Calculated properties

- Si(001)-2×1 with the top layer replaced by Ge, H-covered elsewhere, loss peak (mostly the symmetric Si-H stretch of SiH2 bonded to two Ge) in the infrared difference spectrum (after less before, reacting groups only, field normal to the surface, 20 cm-1 line width) of the step SiH2* → Si* + H2(g) (bridging the two atoms of one dimer (Ge and Ge)), A_cell = 2.4 nm²: r2SCAN+rVV10 (remark: not checked against measurements; the product may have lower forms) IR intensity loss per cell (equivalent single line of the same peak height) 39 km/mol
- Mo(110) with no preadsorbed species, loss peak (mostly the wag of CH2 bonded to C and three Mo) in the infrared difference spectrum (after less before, reacting groups only, field normal to the surface, 20 cm-1 line width) of the step Et* → CH2=CH2* + H* (earlier: Et is adsorbed alone), A_cell = 1.1 nm²: r2SCAN+rVV10 (remark: not checked against measurements; the product may have lower forms) IR intensity loss per cell (equivalent single line of the same peak height) 1.4 km/mol
- amorphous SiO2 surface model (OH coverage = 4.1 nm⁻²), loss peak (mostly the O-H stretch of hydrogen-bonded OH bonded to Si) in the infrared difference spectrum (after less before, reacting groups only, field normal to the surface, 20 cm-1 line width) of the step O-H* + O-Ru(EtCp)* → (O)2Ru* + EtCpH (earlier: Ru(EtCp)(dmpd) binds at O-H and loses dmpd as Hdmpd; dmpd = 2,4-dimethylpentadienyl), A_cell = 1.5 nm²: r2SCAN+rVV10 (remark: not checked against measurements; one small patch, and a learned potential made the glass; the product may have lower forms) IR intensity loss per cell (equivalent single line of the same peak height) 16 km/mol
- α-Al2O3(0001) (hydroxylated, bridging OH: 15.3 nm⁻²), loss peak (mostly the O-H stretch of weakly hydrogen-bonded OH bonded to two Al and Hf) in the infrared difference spectrum (after less before, reacting groups only, field normal to the surface, 20 cm-1 line width) of the step O-H* + (O)2HfCl2* → (O)3HfCl* + HCl (earlier: HfCl4 binds at O-H and loses Cl as HCl, then the grafted group loses Cl as HCl to another O-H), A_cell = 1.4 nm²: r2SCAN+rVV10 (remark: not checked against measurements; the product may have lower forms) IR intensity loss per cell (equivalent single line of the same peak height) 44 km/mol
- bare Ir(111), loss peak (mostly the C-H stretch of CH3 bonded to N; the lower in wavenumber of 2 such) in the infrared difference spectrum (after less before, reacting groups only, field normal to the surface, 20 cm-1 line width) of the step SiMe3* → SiMe2* + Me* (earlier: SiMe3(NMe2) dissociates at its bond to NMe2), 1.0 nm² cell: r2SCAN+rVV10 (remark: not checked against measurements; the product may have lower forms) IR intensity loss per cell (equivalent single line of the same peak height) 1.1 km/mol
- β-Si3N4(0001) with 6.0 NH2 and 6.0 NH per nm², loss peak (mostly the N-H stretch of hydrogen-bonded NH2 bonded to Si) in the infrared difference spectrum (after less before, reacting groups only, field normal to the surface, 20 cm-1 line width) of the step N-HfCl(NH2)2* + NH3 → N-Hf(NH2)3* + HCl (earlier: HfCl4 binds at N-H and loses Cl as HCl, then NH3 replaces the grafted group's Cl with NH2, releasing HCl (twice)), 1.5 nm² cell: r2SCAN+rVV10 (remark: not checked against measurements; the product may have lower forms) IR intensity loss per cell (equivalent single line of the same peak height) 24 km/mol